Simulation summary

## Mn4SiO7 [No. 173]
r²SCAN+U results
remark: without LO-TO splitting
highest optical phonon frequency at Γ: 938 cm-1

## NiB [Cmcm]
r2SCAN results
remark: without LO-TO splitting
highest optical phonon frequency at Γ: 794 cm-1

## Zn2PdO4 [Imma]
r2SCAN results
remark: without LO-TO splitting
highest optical phonon frequency at Γ: 631 cm-1

## CrNbSe4S [No. 11]
r²SCAN+rVV10 results
remark: without LO-TO splitting
highest optical phonon frequency at Γ: 366 cm-1